Calculated properties

## 180° domain wall on (100) in ferroelectric orthorhombic Pca2_1 HfO<sub>2</sub> with Y substituted for Hf at the wall, with the tetragonal pattern reversed and the polar layers in register, charge -1, defect at (0, 0, 0) of the non-polar parent's cell, one defect per 51 Å² of wall
HSE06 on r2SCAN+rVV10 geometries results
remark: not checked against measurements; uncorrected for its images' field, which can attract the wall
defect binding energy at the domain wall, where positive values favor binding: 0.137 eV
absolute value of the defect energy difference between the two domains: 0.004 eV

## 180° domain wall on (100) in ferroelectric orthorhombic Pca2_1 ZrO<sub>2</sub> with Y substituted for Zr at the wall, with the tetragonal pattern kept and the polar layers in register, charge -1, defect at (0, 0, 0) of the non-polar parent's cell, one defect per 51 Å² of wall
PBEsol on r2SCAN+rVV10 geometries results
remark: not checked against measurements; the fixed cell favours places midway through a step; uncorrected for its images' field, which can attract the wall
defect binding energy at the domain wall, where positive values favor binding: 0.055 eV

## paired Sc_Ga substituents at the 180° DW on (10-10) in wz-GaN, the zigzag inversion boundary IDB*, charge 0, defect at (0.333, 0.667, 0) and (-0.667, -0.333, 0) of the non-polar parent's cell, one defect per 99 Å² of wall
r2SCAN+rVV10 results
remark: not checked against measurements
defect binding energy at the domain wall, where positive values favor binding: 0.117 eV
absolute value of the defect energy difference between the two domains: 0.000 eV

## Zr dopant on the Al sublattice at the (10-10)-plane 180° domain wall in wurtzite AlN, the zigzag inversion boundary IDB*, charge +1, one defect per 185 Å² of wall
PBEsol on r2SCAN+rVV10 geometries results
remark: not checked against measurements; uncorrected for its images' field, which can attract the wall
defect binding energy at the domain wall, where positive values favor binding: 0.051 eV
absolute value of the defect energy difference between the two domains: 0.000 eV

## Sr in place of Hf at the 180° domain wall on (010) in polar orthorhombic (Pca21) HfO2, with the tetragonal pattern kept and the polar layers in register, charge -2, defect at (0, 0, 0) of the non-polar parent's cell, one defect per 53 Å² of wall
PBEsol on r2SCAN+rVV10 geometries results
remark: not checked against measurements; the wall slides freely from some places; uncorrected for its images' field, which can attract the wall
defect binding energy at the domain wall, where positive values favor binding: 0.206 eV

## vacancy on the O sublattice at the 180° ferroelectric domain wall on (100) in polar orthorhombic (Pca2₁) Hf<sub>0.5</sub>Zr<sub>0.5</sub>O<sub>2</sub>, with the tetragonal pattern kept and the polar layers in register, cations ordered in planes that alternate along c, charge 0, defect at (0.25, 0.75, 0.25) of the non-polar parent's cell, 3-fold O site, one defect per 51 Å² of wall
HSE06 on r2SCAN+rVV10 geometries results
remark: not checked against measurements; the wall slides freely from some places; the fixed cell favours places midway through a step
defect binding energy at the domain wall, where positive values favor binding: 0.133 eV

## nitrogen vacancy located in the (21-30) 180° domain wall of wurtzite-structure AlN, an IDB* with a kink every 2½ cells, whose step moves those kinks, at +4% biaxial strain across the polar axis, charge +1, one defect per 83 Å² of wall
HSE06 on r2SCAN+rVV10 geometries results
remark: not checked against measurements; uncorrected for its images' field, which can attract the wall
defect binding energy at the domain wall, where positive values favor binding: 0.145 eV
absolute value of the defect energy difference between the two domains: 0.000 eV

## Fe in place of Ti paired with a vacancy of O at the head-to-tail 90° domain wall on (101) in tetragonal PbTiO3, charge +1, defect at (0.5, 0.5, 0.5) and (0.5, 0, 0.5) of the non-polar parent's cell, one defect per 89 Å² of wall
LDA on r2SCAN+rVV10 geometries results
remark: not checked against measurements; the periodic cell distorts the wall's potential step; uncorrected for its images' field, which can attract the wall
defect binding energy at the domain wall, where positive values favor binding: 0.331 eV
absolute value of the defect energy difference between the two domains: 0.020 eV

## N in place of O at the head-to-tail 90° domain wall on (011) in polar orthorhombic (Pca21) Hf0.5Zr0.5O2, a twin that exchanges b and c, by the operation (a,c,b), cations ordered in planes that alternate along a, charge -1, defect at (0.25, 0.75, 0.75) of the non-polar parent's cell, 3-fold O site, one defect per 75 Å² of wall
r2SCAN+rVV10 results
remark: not checked against measurements; the periodic cell distorts the wall's potential step; the wall slides freely from some places; uncorrected for its images' field, which can attract the wall
defect binding energy at the domain wall, where positive values favor binding: 0.111 eV

## vacancy on the O sublattice at the 180° ferroelectric domain wall on (010) in polar orthorhombic (Pca2₁) HfO<sub>2</sub>, with the tetragonal pattern reversed and the polar layers in register, which is locally Pbca, charge +1, defect at (0.25, 0.25, 0.25) of the non-polar parent's cell, 4-fold O site, one defect per 53 Å² of wall
PBEsol on r2SCAN+rVV10 geometries results
remark: not checked against measurements; uncorrected for its images' field, which can attract the wall
defect binding energy at the domain wall, where positive values favor binding: -0.001 eV
absolute value of the defect energy difference between the two domains: 0.000 eV

## Sr dopant on the Al sublattice at the (11-20)-plane 180° domain wall in wurtzite AlN, the armchair inversion boundary, charge -1, one defect per 107 Å² of wall
HSE06 on r2SCAN+rVV10 geometries results
remark: not checked against measurements; a deeper place may be missing; uncorrected for its images' field, which can attract the wall
defect binding energy at the domain wall, where positive values favor binding: 0.059 eV

## 180° domain wall on (010) in ferroelectric orthorhombic Pca2_1 HfO<sub>2</sub> with Al substituted for Hf at the wall, with the tetragonal pattern kept and the polar layers in register, charge -1, defect at (0, 0, 0) of the non-polar parent's cell, one defect per 53 Å² of wall
r2SCAN+rVV10 results
remark: not checked against measurements; the wall slides freely from some places; uncorrected for its images' field, which can attract the wall
defect binding energy at the domain wall, where positive values favor binding: 0.295 eV

## 180° domain wall on (010) in ferroelectric orthorhombic Pca2_1 ZrO<sub>2</sub> with Ga substituted for Zr at the wall, with the tetragonal pattern reversed and the polar layers in register, which is locally Pbca, charge -1, defect at (0, 0, 0) of the non-polar parent's cell, one defect per 54 Å² of wall
r2SCAN+rVV10 results
remark: not checked against measurements; uncorrected for its images' field, which can attract the wall
defect binding energy at the domain wall, where positive values favor binding: 0.001 eV
absolute value of the defect energy difference between the two domains: 0.001 eV

## 180° domain wall on (100) in ferroelectric orthorhombic Pca2_1 HfO<sub>2</sub> with Zr substituted for Hf at the wall, with the tetragonal pattern kept and the polar layers in register, charge 0, defect at (0.5, 0, 0.5) of the non-polar parent's cell, one defect per 51 Å² of wall
r2SCAN on r2SCAN+rVV10 geometries results
remark: not checked against measurements; the fixed cell favours places midway through a step
defect binding energy at the domain wall, where positive values favor binding: 0.004 eV

## B dopant on the Al sublattice at the (10-10)-plane 180° domain wall in wurtzite AlN, the zigzag inversion boundary IDB*, charge 0, one defect per 185 Å² of wall
r2SCAN+rVV10 results
remark: not checked against measurements
defect binding energy at the domain wall, where positive values favor binding: 0.166 eV
absolute value of the defect energy difference between the two domains: 0.000 eV

## Li dopant on the Zn sublattice at the (11-20)-plane 180° domain wall in wurtzite ZnO, the armchair inversion boundary, charge -1, one defect per 116 Å² of wall
r2SCAN+rVV10 results
remark: not checked against measurements; uncorrected for its images' field, which can attract the wall
defect binding energy at the domain wall, where positive values favor binding: 0.024 eV
absolute value of the defect energy difference between the two domains: 0.000 eV

## La in place of Hf paired with a vacancy of O at the 180° domain wall on (100) in polar orthorhombic (Pca21) Hf0.5Zr0.5O2, with the tetragonal pattern kept and the polar layers in register, cations ordered in planes that alternate along c, charge +1, defect at (0, 0, 0) and (0.25, -0.25, -0.25) of the non-polar parent's cell, 3-fold O site, one defect per 51 Å² of wall
r2SCAN+rVV10 results
remark: not checked against measurements; the wall slides freely from some places; the fixed cell favours places midway through a step; the wall is held partway through a step, so it depends on the defects' spacing; uncorrected for its images' field, which can attract the wall
defect binding energy at the domain wall, where positive values favor binding: 0.359 eV

## substitutional Mg on the Ti site at the (101)-oriented head-to-tail 90° domain wall of tetragonal PbTiO<sub>3</sub>, charge -2, defect at (0.5, 0.5, 0.5) of the non-polar parent's cell, one defect per 89 Å² of wall
LDA on r2SCAN+rVV10 geometries results
remark: not checked against measurements; the periodic cell distorts the wall's potential step; uncorrected for its images' field, which can attract the wall
defect binding energy at the domain wall, where positive values favor binding: 0.106 eV
absolute value of the defect energy difference between the two domains: 0.010 eV

## 180° domain wall on (010) in ferroelectric orthorhombic Pca2_1 Hf<sub>0.5</sub>Zr<sub>0.5</sub>O<sub>2</sub> with Y substituted for Hf at the wall, with the tetragonal pattern reversed and the polar layers in register, which is locally Pbca, cations ordered in planes that alternate along c, charge -1, defect at (0, 0, 0) of the non-polar parent's cell, one defect per 53 Å² of wall
HSE06 on r2SCAN+rVV10 geometries results
remark: not checked against measurements; uncorrected for its images' field, which can attract the wall
defect binding energy at the domain wall, where positive values favor binding: 0.045 eV
absolute value of the defect energy difference between the two domains: 0.001 eV

## 180° domain wall on (010) in ferroelectric orthorhombic Pca2_1 Hf<sub>0.5</sub>Zr<sub>0.5</sub>O<sub>2</sub> with Ce substituted for Hf at the wall, with the tetragonal pattern reversed and the polar layers in register, which is locally Pbca, cations ordered in planes that alternate along c, charge 0, defect at (0, 0, 0) of the non-polar parent's cell, one defect per 53 Å² of wall
r2SCAN on r2SCAN+rVV10 geometries results
remark: not checked against measurements
defect binding energy at the domain wall, where positive values favor binding: 0.017 eV
absolute value of the defect energy difference between the two domains: 0.000 eV

## Sn substituting for Ti at the 180° domain wall on (100) in tetragonal PbTiO<sub>3</sub>, with a and b clamped to SrTiO3, charge 0, defect at (0.5, 0.5, 0.5) of the non-polar parent's cell, one defect per 65 Å² of wall
PBEsol on r2SCAN+rVV10 geometries results
remark: not checked against measurements
defect binding energy at the domain wall, where positive values favor binding: 0.099 eV
absolute value of the defect energy difference between the two domains: 0.001 eV

## Cr dopant on the Al sublattice at the (10-10)-plane 180° domain wall in wurtzite AlN, the zigzag inversion boundary IDB*, charge 0, one defect per 93 Å² of wall
HSE06 on r2SCAN+rVV10 geometries results
remark: not checked against measurements
defect binding energy at the domain wall, where positive values favor binding: 0.241 eV
absolute value of the defect energy difference between the two domains: 0.000 eV

## oxygen vacancy located in the (21-30) 180° domain wall of wurtzite-structure ZnO, an IDB* with a kink every 2½ cells, whose step moves those kinks, charge 0, one defect per 89 Å² of wall
r2SCAN on r2SCAN+rVV10 geometries results
remark: not checked against measurements
defect binding energy at the domain wall, where positive values favor binding: 0.104 eV
absolute value of the defect energy difference between the two domains: 0.001 eV

## Ca dopant on the Al sublattice at the (11-20)-plane 180° domain wall in wurtzite AlN, the armchair inversion boundary, charge -1, one defect per 107 Å² of wall
LDA on r2SCAN+rVV10 geometries results
remark: not checked against measurements; uncorrected for its images' field, which can attract the wall
defect binding energy at the domain wall, where positive values favor binding: 0.054 eV
absolute value of the defect energy difference between the two domains: 0.000 eV

## Ti in place of Hf at the 180° domain wall on (010) in polar orthorhombic (Pca21) Hf0.5Zr0.5O2, with the tetragonal pattern reversed and the polar layers in register, which is locally Pbca, cations ordered in planes that alternate along c, charge 0, defect at (0, 0, 0) of the non-polar parent's cell, one defect per 53 Å² of wall
LDA on r2SCAN+rVV10 geometries results
remark: not checked against measurements
defect binding energy at the domain wall, where positive values favor binding: 0.004 eV
absolute value of the defect energy difference between the two domains: 0.001 eV

## Hf dopant on the Al sublattice at the (21-30)-plane 180° domain wall in wurtzite AlN, an IDB* with a kink every 2½ cells, whose step moves those kinks, charge +1, one defect per 123 Å² of wall
PBEsol on r2SCAN+rVV10 geometries results
remark: not checked against measurements; uncorrected for its images' field, which can attract the wall
defect binding energy at the domain wall, where positive values favor binding: 0.060 eV
absolute value of the defect energy difference between the two domains: 0.000 eV

## Sn dopant on the Al sublattice at the (10-10)-plane 180° domain wall in wurtzite AlN, the zigzag inversion boundary IDB*, charge +1, one defect per 93 Å² of wall
PBEsol on r2SCAN+rVV10 geometries results
remark: not checked against measurements; uncorrected for its images' field, which can attract the wall
defect binding energy at the domain wall, where positive values favor binding: 0.014 eV
absolute value of the defect energy difference between the two domains: 0.000 eV

## 180° domain wall on (010) in ferroelectric orthorhombic Pca2_1 Hf<sub>0.5</sub>Zr<sub>0.5</sub>O<sub>2</sub> with F substituted for O at the wall, with the tetragonal pattern reversed and the polar layers in register, which is locally Pbca, cations ordered in planes that alternate along c, charge +1, defect at (0.25, 0.25, 0.25) of the non-polar parent's cell, 4-fold O site, one defect per 53 Å² of wall
r2SCAN+rVV10 results
remark: not checked against measurements; uncorrected for its images' field, which can attract the wall
defect binding energy at the domain wall, where positive values favor binding: 0.000 eV
absolute value of the defect energy difference between the two domains: 0.013 eV

## 180° domain wall on (010) in ferroelectric orthorhombic Pca2_1 Hf<sub>0.5</sub>Zr<sub>0.5</sub>O<sub>2</sub> with Be substituted for Hf at the wall, with the tetragonal pattern reversed and the polar layers in register, which is locally Pbca, cations ordered in planes that alternate along c, charge -2, defect at (0, 0, 0) of the non-polar parent's cell, one defect per 53 Å² of wall
r2SCAN on r2SCAN+rVV10 geometries results
remark: not checked against measurements; the two domains differ here, though by symmetry they shouldn't; uncorrected for its images' field, which can attract the wall
defect binding energy at the domain wall, where positive values favor binding: 0.011 eV
absolute value of the defect energy difference between the two domains: 0.020 eV

## vacancy on the O sublattice at the 180° ferroelectric domain wall on (010) in polar orthorhombic (Pca2₁) ZrO<sub>2</sub>, with the tetragonal pattern reversed and the polar layers in register, which is locally Pbca, charge 0, defect at (0.25, 0.25, 0.25) of the non-polar parent's cell, 4-fold O site, one defect per 54 Å² of wall
r2SCAN on r2SCAN+rVV10 geometries results
remark: not checked against measurements
defect binding energy at the domain wall, where positive values favor binding: 0.020 eV
absolute value of the defect energy difference between the two domains: 0.000 eV

## 180° domain wall on (100) in ferroelectric orthorhombic Pca2_1 HfO<sub>2</sub> with Ta substituted for Hf at the wall, with the tetragonal pattern kept and the polar layers in register, charge +1, defect at (0, 0, 0) of the non-polar parent's cell, one defect per 51 Å² of wall
LDA on r2SCAN+rVV10 geometries results
remark: not checked against measurements; the fixed cell favours places midway through a step; uncorrected for its images' field, which can attract the wall
defect binding energy at the domain wall, where positive values favor binding: 0.052 eV

## Sc dopant on the Al sublattice at the (21-30)-plane 180° domain wall in wurtzite AlN, an IDB* with a kink every 2½ cells, whose step moves those kinks, charge 0, one defect per 123 Å² of wall
r2SCAN on r2SCAN+rVV10 geometries results
remark: not checked against measurements
defect binding energy at the domain wall, where positive values favor binding: 0.073 eV
absolute value of the defect energy difference between the two domains: 0.000 eV